Crystal & Symmetry & System & Functional & Remark & Result \\
\hline
orthorhombic ScZnVO4 & Imma, #74 & neutral vanadium vacancy defect, cell size N_atoms = 28 & r²SCAN & doubtful: differences from other cells or methods may come from unequal k-meshes, smearings or other settings & highest spin magnetic moment among all atomic sites 0.924 μ_B \\
RuNi3Al4 & Cmmm & Ir substituting for Ru, 1 in 4 & r²SCAN & - & DOS near EF (about ±0.4 eV) 0.438 states/eV per atom \\